Computed values

With SCAN+rVV10, we obtain for As3In6P2Sb [Pmm2] a ΔHf of -0.3 eV/atom.
With r2SCAN+rVV10, we obtain for Ca2CrNbO6 [P21/c] (remark: not the ground state; doubtful: it includes the strain energy of another functional's geometry) a ΔHf of -3.1 eV/atom.
Calculations on Al3CuY2 [P63/mmc] with SevenNet-l3i5 (machine-learned potential) yield a ΔHf of -0.5 eV/atom.
With r2SCAN, we obtain for AgLaPdSn2 [P4/nmm] a ΔHf of -0.7 eV/atom.
Calculations on AsCdSbSi [I212121] with r2SCAN yield a ΔHf of -0.1 eV/atom.
Calculations on ScAgSnS4 [Imma] with HSE06 yield a ΔHf of -1.0 eV/atom.
Calculations on scandium tantalate (ScTaO4) [P2/m] with MACE-MPA-0+D3(BJ) (machine-learned potential) yield a ΔHf of -3.2 eV/atom.
With LDA, we obtain for an atomically thin sheet of 6H-lead iodide (1L) (remark: doubtful: it includes the strain energy of another functional's geometry) a ΔHf of -0.9 eV/atom.